- MnCo2Ge in Fm-3m, at 8 GPa: r2SCAN density of electronic states g(E) within roughly 0.2 eV on either side of the Fermi level 0.284 states/eV per atom, Fermi velocity averaged over the Fermi surface 5.786 10⁵ m/s, spin polarisation near the Fermi level 89.49 %, maximum site-projected spin moment 3.181 μB [experimental value: MnCo2Ge (L21, Fm-3m) at ambient pressure: ordered moment = 3.6 μB (for Mn)]